[ωB97X-D3(BJ)] the transition state of the gas-phase ligand exchange SiHF3 + BH3 → SiH2F2 + BH2F, singlet path: r_Si–F (breaking bond) = 1.79 Å, Mayer bond order of the breaking Si–F bond = 0.65, r_B–H (breaking bond) = 1.28 Å, Mayer bond order of the breaking B–H bond = 0.58, bond-forming Si···H distance = 1.71 Å, Si–H Mayer bond order (forming bond) = 0.41